First-principles data

Q: What does harmonic transition-state theory on rev-vdW-DF2 give for the reaction MoO(acac)* → MoO* + acac* on Mo(110) (acac: acetylacetonate) (remark: this method missed its lab check on barriers; the barrier may be far too high, as the path may not begin at the reactant's lowest pose)?
A: The log10(kf/s⁻¹) at 200 °C is 2.5, the log10(kf/s⁻¹) at 300 °C is 4.3, the log10(kf/s⁻¹) at 400 °C is 5.6 and the lg(k_rev/s⁻¹) at 300 °C, site-normalised, unit coverages is 8.9.

Task: estimate the harmonic transition-state theory on r²SCAN+rVV10//rev-vdW-DF2 result for the elementary step CH₃CHCHCH₂* + * → CH₂CHCHCH₂* + H* on Ru(101̄5) (remark: the same calculation in rev-vdW-DF2 missed its lab check on barriers).
Answer: log10(kf/s⁻¹) at 200 °C 13.0, log10(kf/s⁻¹) at 300 °C 13.1, log10(kf/s⁻¹) at 400 °C 13.1 and lg(k_rev/s⁻¹) at 300 °C, site-normalised, unit coverages 6.5